First-principles data

## Mo((CH₃)₃CN)2(ads) on Mo₅Si₃(110) (Si termination)
RPBE//rev-vdW-DF2 results
remark: the same calculation in rev-vdW-DF2 missed its lab check
E_f (vs. Mo(s), CH₄(g), NH₃(g), H₂(g)): 8.11 eV

## CHN(CH)CH₂CH₂N(ads) on CoSi₂(110) with Co/Si termination
rev-vdW-DF2 results
remark: this method missed its lab check
formation energy w.r.t. CH₄(g) + NH₃(g) + H₂(g): 3.92 eV

## interstitial H in amorphous Ga-Sn-Zn oxide (Ga:Sn:Zn = 1:2:4), mean over sites, Fermi level at the conduction band minimum, against ½H2
DD-PBE0 results
remark: a learned potential made the glass; not checked against measurements
formation energy at charge +1: -0.39 eV
formation energy at charge -1: -0.45 eV
E_form at charge -1 (only hydride sites included at charge -1): 0.59 eV

## interstitial hydrogen near the interface between amorphous La₂O₃ and the underlying amorphous SiO₂, 4.0 Å into the amorphous La2O3 from interface 1, bonded to 1 O at charge +2, bonded to 2 La at charge -1, Fermi level at the VBM of amorphous La2O3, against H2 molecules
HSE06 results
remark: one site in one model; its depth differs with its charge; not checked against measurements
formation energy of the defect with charge q = -1: 3.11 eV

## N on O's site near the interface of amorphous Al2O3 on amorphous InGaZn4O7, 0.3 Å into the amorphous Al2O3 from interface 1, at a site bonded to 1 Al + 1 Ga + 2 Zn, Fermi level at the VBM of amorphous InGaZn4O7, against N2 molecules and O2 molecules
r²SCAN results
remark: one site in one model; not converged with the cell's size; not checked against measurements
formation energy of the defect with charge q = +1: 4.45 eV

## interstitial O near the interface of orthorhombic Hf0.5Zr0.5O2(100) on amorphous SiO2, 0.4 Å into the orthorhombic Hf0.5Zr0.5O2 from interface 1, bonded to 1 Hf + 2 O at charge +2, bonded to 1 Hf + 1 Si + 1 Zr at charge -2, Fermi level at the VBM of orthorhombic Hf0.5Zr0.5O2, against O2 molecules
HSE06 results
remark: one site in one model; the defect moves or rebonds away from this site; not checked against measurements
formation energy of the defect with charge q = 0: 1.18 eV
formation energy of the defect with charge q = -1: 3.75 eV
formation energy of the defect with charge q = -2: 5.30 eV

## Ni(CH₂CHCH₂)(CH₂CHCH) on the Ni/Si-terminated NiSi(010) surface (b < a < c setting)
rev-vdW-DF2 results
remark: this method missed its lab check
E_form (ref. Ni(s), CH₄(g), H₂(g)): 4.31 eV

## O vacancy in the interfacial region between an amorphous Al₂O₃ film and the SnO(001) substrate, 7.6 Å into the SnO from interface 2, at a site bonded to 4 Sn, Fermi level at the VBM of SnO, against O2 molecules
HSE06+D3(BJ) results
remark: one site in one model; not checked against measurements
formation energy of the defect with charge q = +1: 4.16 eV
formation energy of the defect with charge q = 0: 4.09 eV

## Ni(CH₃NC(CH₃)NCH₂) adspecies on the Al-terminated (100) surface of NiAl
optB88-vdW//rev-vdW-DF2 results
remark: the same calculation in rev-vdW-DF2 missed its lab check
E_f (vs. Ni(s), CH₄(g), NH₃(g), H₂(g)): 1.72 eV

## Ti(cyclo[CCHCHCHCH])(CH3)2Cp adsorbed on Si/Ti-terminated Ti5Si3(0001)
rev-vdW-DF2 results
remark: this method missed its lab check; the program warned about an electronic state; an adsorbate's ring lies on the surface, and has nearly left its metal
E_form (ref. Ti(s), CH₄(g), H₂(g)): 9.42 eV

## Rh(100) with adsorbed Rh(CH₃)(CO)₂
RPBE//rev-vdW-DF2 results
remark: the same calculation in rev-vdW-DF2 missed its lab check
E_f (vs. Rh(s), CH₄(g), H₂O(g), H₂(g)): 3.79 eV

## adsorbed AlH(CH₃) on the Al-terminated (100) surface of RuAl at a preadsorbed Al coverage of 14.9 atoms nm⁻², 1.07 nm² cell
RPBE//rev-vdW-DF2 results
remark: the same calculation in rev-vdW-DF2 missed its lab check on clean surfaces; the layer is metastable
reaction energy for formation from Al(s) and CH₄(g): 0.62 eV
change in adsorbate binding energy from the clean surface (positive = weakened, negative = strengthened): 0.08 eV